We ran HISS on Bi3Pt2Te (space group P-3) and found that its density of states N(E) averaged over approximately EF ± 0.4 eV is 0.362 states/eV per atom.